Crystal; Symmetry; System; Theory; Result
hexagonal La2O3; -; (0001) face, slab thickness = 12.1 Å; r2SCAN; "mean distance to the nearest neighbour 2.429 Å; distance between the film's outermost nuclei 10.35 Å; shortest distance between two atoms 2.349 Å"
Sc2AlN3; Cmcm; -; HSE06; calculated band gap 1.43 eV
Pd3Sb4; C2/m; -; WC; energy of formation -0.32 eV/atom
MnP-type NiSi; -; (100) face, slab thickness = 10.3 Å; PBEsol; "mean distance to the nearest neighbour 2.262 Å; distance between the film's outermost nuclei 9.335 Å; shortest distance between two atoms 2.225 Å"
Ta3WC2; P3m1; -; PBEsol; density of states within about 0.4 eV of the Fermi level 0.316 states/eV per atom
YCl3; P63/m; -; PBE; calculated band gap 4.08 eV
ZrO2; -; (100) film, about 9 Å thick, with Sn for the outermost Zr; GLLB-SC; calculated smallest direct gap 2.386 eV
thortveitite (Sc2Si2O7); -; Sb-on-Si substitution, sublattice concentration 1/6; PBE; "lattice constant a 6.547 Å; lattice constant b 8.754 Å; lattice constant c 4.803 Å; mean distance from the doped site to its 4 nearest neighbours 1.979 Å; change in volume per atom 3.007 %"